First-principles data

Al4GaP5(100) surface in Imm2, 7.7 Å thick; r²SCAN; ionization energy: 5.98 eV
wurtzite CdO(11-20) surface in P63mc, 7.3 Å thick; r²SCAN; ionization energy: 6.03 eV